Compound  Symmetry  Case  Theory  Remark  Result
RhSi  Pnma  Mo diffusing by the vacancy mechanism, on Rh's site, paired with a vacancy of Rh, axes b < a < c  PBEsol on r2SCAN geometries  not checked against measurements; an upper bound; activation energies built on it missed their lab check  migration barrier (along [010]) 2.78 eV; upper bound on the migration barrier (within the (001) plane) 2.97 eV; upper bound on the migration barrier (in all three dimensions) 3.65 eV; top of the highest hop in which the guest moves (above the lowest guest-vacancy pair) 2.95 eV
N interface diffusion at the Cu(111) ∥ TaN(0001) CSL interface (WC-type TaN, Ta termination)  -  matched at 4:3 surface cells, rotated by 30°, TaN strained by -0.6% and -0.6%  RPBE  the same calculation in r2SCAN missed its lab check; an idealized interface  activation energy including any defect formation (along [-101]) 0.72 eV; activation energy including any defect formation (along [1-21]) 0.72 eV; activation energy in the easiest direction minus the bulk's -0.14 eV; activation energy in the easiest direction minus the bulk's, plus the segregation energy -2.90 eV
hexagonal BN  -  C-C pair (C_B–C_N), at the measured lattice, charge -1, spin 1/2, about C2v symmetry, nucleus: B with 3 N at 1.44 to 1.46 Å, 4.35 Å from the atom with the most spin  hybrid DFT (HSE06)  -  quadrupole coupling eQVzz/h of ¹¹B 3.58 MHz; field-gradient asymmetry η 0.12; net spin on the atom (in its Voronoi cell) 0.016 electrons; net s spin on the atom (in its PAW sphere) 0.001 electrons; net p spin on the atom (in its PAW sphere) 0.009 electrons
monoclinic (P21/c) Hf0.5Zr0.5O2 with Sc on 6.25% of the cation sites and W on 3.12% of the cation sites  -  stress-free, one quasi-random Zr15Hf14Sc2WO64 cell  DFT (LDA)  not checked against measurements  calculated band gap (counting any defect levels) 2.44 eV